DFT results

HISS run on V_Ga near the interface of SiO2 on the polar faces of GaN, 0.6 Å into the GaN from interface 1 (Ga-face (0001) GaN against SiO2), site bonded to 3 N + 1 O (remark: one site in one model; a nearby site is lower; a lower state of another sort isn't counted; includes a wider rearrangement of the stack; the same calculation in HSE06 missed its lab check) finished: ε(-2/-3) − E_VBM, GaN = 3.48 eV